Relaxed structures from a DFT study of Zn on Ga's site at the Ga core of the 90° Shockley partial in GaSb (F-43m)

They can include metastable forms and reference structures, such as a clean host or a free molecule. Learned potentials proposed many of the starting structures, and made any amorphous part.

The defect in the dipole's cell (Ga287Sb288Zn, charge +1), relaxed in r2SCAN:
576
Lattice="21.2393 -21.3152 0.0118 23.7565 21.3152 -0.032 0 0 17.3492" pbc="T T T"
Sb 22.124 -18.211 0.021
Ga 24.597 -17.308 0.024
Sb 24.485 -14.652 0.014
Sb 16.974 -14.643 0.014
Ga 19.483 -13.755 0.016
Ga 26.947 -13.713 0.007
Sb 11.881 -11.099 0.024
Sb 19.443 -11.094 0.009
Sb 26.916 -11.072 -0.001
Ga 21.951 -10.211 0.005
Sb 21.985 -7.551 0.001
Ga 24.49 -6.656 -0.003
Ga 31.917 -6.697 0.012
Ga 9.306 -6.584 0.024
Sb 24.612 -3.995 -0.007
Sb 31.968 -4.048 0.01
Sb 9.276 -3.925 0.035
Ga 4.156 -3.109 0.028
Ga 1.244 0.448 0.046
Ga 15.547 0.681 0.017
Sb 8.253 3.125 -0.002
Sb 22.85 3.103 -0.015
Sb 38.351 3.059 0.007
Ga 25.378 4.016 -0.012
Ga 40.848 4.013 -0.006
Sb 33.097 6.604 0.023
Sb 18.048 6.683 -0.011
Sb 25.497 6.671 -0.007
Ga 35.628 7.522 -0.004
Ga 20.543 7.558 -0.013
Ga 28.022 7.551 0
Sb 20.568 10.205 -0.004
Sb 28.064 10.213 -0.002
Ga 15.609 11.051 0.019
Ga 23.058 11.105 -0.011
Ga 30.583 11.102 0.015
Sb 23.024 13.761 -0.01
Sb 30.567 13.77 0.002
Ga 18.057 14.574 -0.018
Ga 25.518 14.654 -0.009
Sb 25.415 17.312 -0.013
Ga 20.406 18.18 -0.014
Sb 3.792 -0.45 0.121
Ga 8.731 0.472 0.12
Ga 33.074 3.911 0.068
Sb 15.584 13.685 0.063
Ga 34.469 -3.26 0.185
Sb 34.989 -0.682 0.694
Ga 11.975 0.728 1.789
Sb 37.627 -0.658 1.92
Sb 13.205 -3.901 2.004
Sb 30.619 -11.079 2.144
Ga 13.177 -6.57 2.121
Ga 15.798 -3.154 2.139
Sb 31.105 -0.496 2.116
Sb 23.73 -0.449 2.139
Ga 18.826 0.445 2.147
Ga 26.281 0.464 2.084
Ga 42.52 0.468 2.144
Sb 26.633 3.109 2.143
Sb 11.774 3.316 2.097
Ga 7.022 4.069 2.144
Ga 9.398 7.614 2.103
Sb 18.391 -18.197 2.183
Ga 20.88 -17.297 2.188
Sb 20.752 -14.646 2.18
Sb 28.18 -14.611 2.162
Ga 15.658 -13.802 2.183
Ga 23.243 -13.757 2.178
Sb 15.65 -11.115 2.174
Sb 23.2 -11.102 2.17
Ga 33.122 -10.28 2.156
Ga 10.621 -10.166 2.196
Ga 18.174 -10.22 2.181
Ga 25.686 -10.201 2.171
Sb 33.114 -7.656 2.16
Sb 10.633 -7.472 2.18
Sb 18.213 -7.547 2.181
Sb 25.714 -7.55 2.164
Ga 20.739 -6.669 2.171
Ga 28.206 -6.666 2.157
Sb 5.46 -3.966 2.208
Sb 20.868 -4.004 2.173
Sb 28.303 -4.012 2.155
Ga 38.008 -3.272 2.167
Ga 30.798 -3.153 2.181
Ga 23.393 -3.099 2.158
Ga 7.975 -3.038 2.207
Sb 16.28 -0.497 2.221
Sb 4.596 3.098 2.182
Sb 19.12 3.095 2.152
Ga 36.936 3.857 2.168
Ga 21.632 3.999 2.15
Ga 29.206 3.97 2.155
Ga 14.273 4.106 2.176
Sb 29.293 6.642 2.159
Sb 36.884 6.565 2.158
Sb 14.331 6.731 2.155
Sb 21.752 6.654 2.157
Ga 16.831 7.549 2.166
Ga 31.84 7.503 2.206
Ga 24.255 7.562 2.159
Sb 16.845 10.183 2.182
Sb 24.301 10.221 2.162
Sb 31.867 10.196 2.18
Ga 19.324 11.08 2.165
Ga 26.808 11.116 2.163
Sb 19.289 13.727 2.166
Sb 26.791 13.778 2.163
Ga 21.764 14.631 2.16
Ga 29.3 14.683 2.169
Sb 21.655 17.283 2.152
Ga 24.124 18.189 2.152
Sb 23.783 20.848 2.166
Ga 35.589 -6.813 2.272
Ga 5.117 0.458 2.264
Sb 34.288 3.009 2.29
Sb 35.563 -4.184 2.373
Sb 7.722 -0.36 2.427
Ga 33.551 0.445 2.607
Sb 12.623 -0.453 4.069
Ga 12.057 -3.094 4.239
Sb 41.234 -0.468 4.249
Ga 38.659 0.449 4.203
Ga 29.873 0.45 4.235
Sb 16.971 -14.658 4.346
Sb 24.478 -14.658 4.348
Ga 19.482 -13.769 4.346
Ga 26.95 -13.76 4.346
Sb 19.448 -11.109 4.341
Sb 26.903 -11.116 4.336
Ga 14.396 -10.18 4.339
Ga 21.954 -10.221 4.338
Ga 29.38 -10.24 4.321
Sb 21.99 -7.562 4.332
Sb 29.379 -7.61 4.325
Sb 14.413 -7.492 4.316
Ga 31.881 -6.846 4.328
Ga 24.49 -6.659 4.33
Ga 16.954 -6.629 4.347
Sb 31.884 -4.23 4.324
Sb 24.611 -4.003 4.321
Ga 19.617 -3.101 4.333
Ga 27.113 -3.103 4.319
Sb 27.384 -0.451 4.292
Ga 1.261 0.455 4.333
Ga 22.504 0.455 4.322
Sb 15.434 3.117 4.308
Sb 22.852 3.102 4.316
Sb 38.321 3.092 4.321
Ga 17.932 3.994 4.328
Ga 25.385 4.007 4.31
Ga 40.845 3.999 4.311
Ga 10.599 4.195 4.328
Sb 18.028 6.643 4.334
Sb 25.507 6.67 4.32
Sb 10.627 6.802 4.279
Ga 20.521 7.535 4.326
Ga 35.629 7.502 4.338
Ga 13.121 7.601 4.331
Ga 28.034 7.56 4.322
Sb 13.119 10.224 4.332
Sb 20.558 10.185 4.329
Sb 28.084 10.231 4.326
Ga 23.045 11.093 4.331
Ga 30.608 11.137 4.338
Sb 23.012 13.748 4.329
Sb 30.616 13.823 4.332
Ga 18.056 14.595 4.344
Ga 25.504 14.64 4.328
Sb 25.388 17.295 4.325
Ga 20.414 18.196 4.316
Sb 22.129 -18.209 4.355
Ga 24.602 -17.306 4.362
Sb 11.881 -11.115 4.357
Ga 9.385 -6.523 4.36
Sb 39.221 -4.074 4.36
Sb 17.051 -3.951 4.355
Sb 9.387 -3.814 4.365
Ga 4.117 -3.121 4.359
Sb 3.774 -0.459 4.361
Sb 19.936 -0.446 4.374
Ga 15.106 0.477 4.386
Sb 30.433 3.064 4.352
Sb 8.174 3.231 4.357
Sb 33.09 6.591 4.406
Ga 15.618 11.035 4.361
Sb 15.604 13.66 4.403
Ga 34.293 -3.287 4.538
Ga 33.057 3.897 4.465
Ga 8.777 0.667 4.73
Sb 33.806 -0.694 5.063
Ga 11.022 0.667 5.818
Sb 31.154 -0.668 6.254
Sb 37.673 -0.506 6.436
Ga 42.502 0.451 6.424
Sb 11.801 3.16 6.404
Sb 18.362 -18.211 6.517
Ga 20.859 -17.315 6.522
Sb 20.74 -14.66 6.519
Sb 28.175 -14.606 6.533
Ga 15.707 -13.756 6.516
Ga 23.232 -13.772 6.519
Sb 15.677 -11.087 6.501
Sb 23.189 -11.116 6.51
Sb 30.619 -11.074 6.495
Ga 10.623 -10.179 6.527
Ga 18.197 -10.209 6.506
Ga 25.675 -10.218 6.503
Ga 33.114 -10.249 6.515
Sb 25.698 -7.57 6.5
Sb 33.11 -7.623 6.524
Sb 10.63 -7.485 6.529
Sb 18.233 -7.545 6.496
Ga 20.754 -6.664 6.496
Ga 28.188 -6.702 6.495
Ga 13.168 -6.582 6.504
Sb 28.255 -4.061 6.494
Sb 5.426 -4.01 6.519
Sb 20.881 -4.004 6.486
Sb 13.21 -3.888 6.508
Ga 30.746 -3.268 6.473
Ga 37.966 -3.17 6.509
Ga 7.92 -3.063 6.523
Ga 23.405 -3.101 6.488
Ga 15.8 -3.03 6.541
Sb 23.73 -0.451 6.481
Ga 26.244 0.481 6.472
Sb 4.579 3.11 6.528
Sb 19.12 3.086 6.496
Sb 26.608 3.122 6.49
Ga 14.28 4.03 6.485
Ga 21.633 3.99 6.485
Ga 29.163 4.006 6.488
Ga 37.043 3.984 6.528
Sb 21.752 6.649 6.493
Sb 14.323 6.671 6.483
Sb 29.276 6.668 6.501
Sb 36.951 6.651 6.505
Ga 16.813 7.532 6.507
Ga 24.257 7.548 6.49
Ga 31.815 7.541 6.541
Ga 9.401 7.613 6.471
Sb 16.841 10.171 6.527
Sb 24.298 10.206 6.496
Sb 31.857 10.221 6.517
Ga 19.325 11.06 6.499
Ga 26.805 11.094 6.496
Sb 19.301 13.705 6.498
Sb 26.775 13.755 6.495
Ga 21.765 14.642 6.496
Ga 29.282 14.646 6.496
Sb 21.659 17.299 6.491
Ga 24.132 18.203 6.493
Sb 23.812 20.865 6.471
Ga 35.597 -6.801 6.576
Sb 35.57 -4.171 6.645
Sb 7.325 -0.445 6.642
Ga 4.848 0.449 6.579
Ga 18.658 0.448 6.553
Sb 34.521 3.06 6.635
Ga 7.015 4.074 6.551
Sb 16.053 -0.363 6.707
Ga 35.245 0.489 6.944
Sb 11.039 -0.425 8.28
Ga 30.136 0.454 8.532
Sb 14.446 -7.53 8.649
Ga 11.706 -3.024 8.571
Sb 20.01 -0.467 8.638
Sb 27.548 -0.451 8.573
Sb 41.399 -0.469 8.635
Ga 38.913 0.433 8.557
Ga 22.522 0.459 8.634
Sb 30.469 3.095 8.629
Ga 10.666 4.103 8.587
Sb 10.636 6.729 8.617
Ga 13.119 7.569 8.648
Sb 22.113 -18.213 8.697
Ga 24.583 -17.309 8.701
Sb 24.48 -14.653 8.69
Sb 16.976 -14.649 8.689
Ga 19.485 -13.761 8.689
Ga 26.942 -13.714 8.687
Sb 11.881 -11.104 8.7
Sb 19.448 -11.1 8.679
Sb 26.914 -11.072 8.677
Ga 14.407 -10.208 8.673
Ga 21.954 -10.213 8.677
Ga 29.398 -10.184 8.659
Sb 21.989 -7.553 8.669
Sb 29.422 -7.545 8.668
Ga 16.983 -6.661 8.665
Ga 24.493 -6.656 8.668
Ga 31.918 -6.697 8.685
Ga 9.305 -6.632 8.701
Sb 39.211 -4.101 8.654
Sb 9.208 -3.967 8.709
Sb 17.108 -3.997 8.652
Sb 24.616 -3.994 8.66
Sb 31.968 -4.047 8.684
Ga 4.151 -3.109 8.705
Ga 19.656 -3.116 8.658
Ga 27.123 -3.091 8.657
Ga 1.232 0.445 8.723
Sb 8.257 3.107 8.678
Sb 22.853 3.104 8.657
Sb 38.352 3.058 8.682
Sb 15.514 3.232 8.668
Ga 33.072 3.91 8.741
Ga 25.377 4.015 8.66
Ga 40.85 4.008 8.67
Ga 17.991 4.061 8.661
Sb 33.096 6.602 8.698
Sb 18.065 6.691 8.671
Sb 25.497 6.67 8.666
Ga 28.021 7.549 8.673
Ga 35.628 7.517 8.671
Ga 20.55 7.569 8.664
Sb 13.121 10.192 8.654
Sb 20.574 10.213 8.671
Sb 28.062 10.211 8.673
Ga 15.607 11.051 8.695
Ga 23.062 11.11 8.664
Ga 30.581 11.094 8.69
Sb 15.584 13.686 8.738
Sb 23.025 13.764 8.665
Sb 30.555 13.763 8.677
Ga 18.056 14.575 8.657
Ga 25.518 14.654 8.666
Sb 25.412 17.311 8.663
Ga 20.407 18.181 8.661
Sb 3.774 -0.454 8.798
Ga 8.569 0.426 8.794
Ga 34.469 -3.259 8.86
Ga 14.921 0.675 8.985
Sb 34.99 -0.681 9.369
Ga 12.65 0.669 10.045
Sb 37.628 -0.658 10.595
Sb 13.229 -3.866 10.684
Ga 26.292 0.466 10.748
Sb 11.871 3.165 10.713
Sb 28.181 -14.619 10.835
Sb 15.653 -11.121 10.848
Sb 23.199 -11.102 10.846
Sb 30.617 -11.079 10.817
Ga 33.119 -10.276 10.828
Ga 18.178 -10.228 10.848
Ga 25.684 -10.198 10.846
Sb 33.112 -7.653 10.835
Sb 18.222 -7.557 10.843
Sb 25.713 -7.546 10.839
Ga 20.745 -6.672 10.839
Ga 28.203 -6.659 10.833
Ga 13.177 -6.56 10.778
Sb 20.88 -4.008 10.831
Sb 28.3 -4.006 10.83
Ga 38.007 -3.272 10.842
Ga 15.856 -3.065 10.797
Ga 23.403 -3.098 10.826
Sb 31.099 -0.495 10.788
Sb 16.423 -0.447 10.846
Sb 23.749 -0.448 10.789
Ga 18.909 0.447 10.836
Ga 42.527 0.467 10.827
Sb 19.152 3.101 10.825
Sb 26.635 3.111 10.816
Ga 36.935 3.855 10.843
Ga 21.648 4.005 10.829
Ga 29.207 3.972 10.829
Ga 7.016 4.056 10.808
Ga 14.278 4.161 10.791
Sb 29.295 6.645 10.834
Sb 36.884 6.563 10.834
Sb 21.763 6.659 10.831
Sb 14.35 6.766 10.835
Ga 9.398 7.613 10.77
Ga 16.845 7.569 10.838
Ga 24.262 7.566 10.835
Sb 24.305 10.224 10.837
Ga 19.332 11.092 10.84
Ga 26.811 11.117 10.84
Sb 19.293 13.736 10.841
Sb 26.79 13.778 10.839
Ga 21.768 14.637 10.835
Sb 21.657 17.289 10.828
Ga 24.127 18.192 10.83
Sb 18.389 -18.199 10.862
Ga 20.877 -17.299 10.868
Sb 20.751 -14.647 10.857
Ga 15.658 -13.807 10.857
Ga 23.24 -13.757 10.855
Ga 10.625 -10.168 10.873
Sb 10.637 -7.47 10.864
Ga 35.588 -6.812 10.947
Sb 5.46 -3.972 10.883
Ga 30.797 -3.152 10.855
Ga 7.971 -3.035 10.932
Sb 4.587 3.096 10.856
Ga 31.841 7.505 10.88
Sb 16.855 10.199 10.857
Sb 31.869 10.199 10.856
Ga 29.3 14.679 10.851
Sb 23.793 20.851 10.857
Sb 35.562 -4.183 11.048
Ga 5.081 0.454 10.953
Sb 34.286 3.009 10.965
Sb 7.669 -0.37 11.131
Ga 33.547 0.445 11.28
Sb 12.671 -0.381 12.573
Ga 12.11 -3 12.926
Sb 41.233 -0.468 12.927
Ga 38.658 0.449 12.878
Ga 29.87 0.451 12.91
Sb 15.449 3.109 12.922
Ga 10.644 4.145 12.885
Sb 10.64 6.766 12.92
Sb 22.13 -18.208 13.036
Ga 24.602 -17.306 13.037
Sb 16.97 -14.658 13.022
Sb 24.478 -14.657 13.025
Ga 19.481 -13.768 13.022
Ga 26.951 -13.76 13.015
Sb 11.882 -11.11 13.035
Sb 19.447 -11.107 13.016
Sb 26.902 -11.115 13.01
Ga 14.396 -10.172 13.004
Ga 21.953 -10.22 13.014
Ga 29.379 -10.237 12.991
Sb 21.989 -7.56 13.007
Sb 29.377 -7.608 12.999
Sb 14.415 -7.482 12.979
Ga 31.879 -6.845 13.004
Ga 24.489 -6.656 13.005
Ga 16.966 -6.646 13.005
Ga 9.399 -6.502 13.047
Sb 31.881 -4.229 13
Sb 39.221 -4.072 13.036
Sb 17.079 -3.977 12.991
Sb 24.61 -3.999 12.997
Ga 4.123 -3.12 13.041
Ga 19.643 -3.112 12.997
Ga 27.112 -3.099 12.996
Sb 20.059 -0.467 13.014
Sb 27.38 -0.447 12.968
Ga 15.159 0.45 12.961
Ga 1.274 0.457 13.03
Ga 22.587 0.457 12.996
Sb 22.871 3.109 12.993
Sb 30.432 3.066 13.027
Sb 38.32 3.092 12.997
Sb 8.197 3.224 13.009
Ga 17.933 3.996 12.982
Ga 25.397 4.014 12.989
Ga 40.844 3.999 12.988
Sb 18.038 6.646 13.002
Sb 25.516 6.676 12.996
Ga 20.528 7.539 12.997
Ga 35.629 7.505 13.013
Ga 13.116 7.616 12.992
Ga 28.041 7.566 12.999
Sb 13.115 10.235 13.008
Sb 20.562 10.189 13.002
Sb 28.09 10.238 13.002
Ga 15.618 11.038 13.033
Ga 23.049 11.096 13.005
Ga 30.615 11.146 13.016
Sb 23.016 13.751 13.004
Sb 30.628 13.834 13.011
Ga 18.056 14.597 13.019
Ga 25.507 14.643 13.005
Sb 25.393 17.298 13
Ga 20.414 18.197 12.992
Sb 9.428 -3.792 13.056
Sb 3.792 -0.457 13.074
Ga 33.056 3.898 13.14
Sb 33.091 6.593 13.082
Sb 15.604 13.663 13.077
Ga 34.291 -3.287 13.213
Ga 8.795 0.66 13.399
Sb 33.801 -0.693 13.737
Ga 11.098 0.727 14.385
Sb 31.149 -0.668 14.93
Sb 11.796 3.209 15.038
Ga 30.743 -3.268 15.149
Sb 37.669 -0.506 15.109
Ga 42.499 0.453 15.102
Ga 14.27 4.045 15.058
Sb 14.327 6.683 15.142
Ga 9.411 7.601 15.108
Sb 18.363 -18.209 15.194
Ga 20.86 -17.312 15.2
Sb 20.739 -14.656 15.196
Sb 28.182 -14.603 15.2
Ga 23.233 -13.769 15.194
Ga 15.704 -13.748 15.189
Sb 15.673 -11.079 15.173
Sb 23.188 -11.113 15.186
Sb 30.624 -11.083 15.157
Ga 10.627 -10.16 15.203
Ga 18.194 -10.207 15.182
Ga 25.674 -10.217 15.176
Ga 33.114 -10.246 15.191
Sb 25.695 -7.568 15.175
Sb 33.109 -7.622 15.2
Sb 10.645 -7.464 15.212
Sb 18.23 -7.545 15.171
Ga 20.752 -6.668 15.174
Ga 28.186 -6.702 15.171
Ga 13.183 -6.539 15.16
Sb 28.252 -4.06 15.171
Sb 5.44 -4 15.193
Sb 20.883 -4.009 15.165
Sb 13.216 -3.86 15.189
Ga 37.965 -3.171 15.183
Ga 7.948 -3.081 15.228
Ga 15.812 -3.142 15.181
Ga 23.407 -3.101 15.168
Sb 16.267 -0.482 15.158
Sb 23.751 -0.452 15.178
Ga 18.826 0.447 15.172
Ga 26.259 0.483 15.162
Sb 4.598 3.114 15.199
Sb 19.129 3.096 15.156
Sb 26.615 3.125 15.17
Ga 21.644 3.998 15.161
Ga 29.168 4.01 15.166
Ga 37.041 3.986 15.203
Ga 7.034 4.079 15.198
Sb 21.758 6.654 15.166
Sb 29.28 6.672 15.178
Sb 36.95 6.653 15.18
Ga 16.817 7.539 15.166
Ga 31.819 7.548 15.217
Ga 24.263 7.553 15.166
Sb 16.843 10.176 15.199
Sb 24.302 10.211 15.17
Sb 31.863 10.228 15.193
Ga 19.328 11.062 15.171
Ga 26.809 11.1 15.172
Sb 19.302 13.705 15.172
Sb 26.782 13.761 15.17
Ga 21.766 14.642 15.171
Ga 29.29 14.655 15.175
Sb 21.661 17.3 15.165
Ga 24.133 18.203 15.169
Sb 23.809 20.865 15.154
Ga 35.596 -6.8 15.251
Sb 35.568 -4.171 15.32
Ga 4.918 0.459 15.28
Sb 34.52 3.061 15.31
Sb 7.416 -0.446 15.358
Ga 35.241 0.489 15.617
Sb 11.277 -0.419 16.908
Ga 38.907 0.433 17.23
Ga 30.138 0.454 17.213
Ga 10.642 4.145 17.217
Ga 14.404 -10.196 17.346
Ga 29.404 -10.195 17.327
Sb 29.424 -7.553 17.339
Sb 14.435 -7.52 17.319
Ga 16.976 -6.671 17.346
Sb 39.211 -4.103 17.328
Sb 17.107 -4.007 17.338
Ga 19.655 -3.127 17.338
Ga 27.121 -3.093 17.337
Zn 11.766 -3.032 17.267
Sb 20.013 -0.477 17.336
Sb 27.551 -0.453 17.262
Sb 41.39 -0.471 17.307
Ga 22.528 0.457 17.328
Sb 30.471 3.094 17.306
Sb 15.44 3.274 17.307
Ga 17.981 4.046 17.326
Sb 10.633 6.76 17.282
Ga 13.124 7.566 17.313
Sb 13.125 10.19 17.329
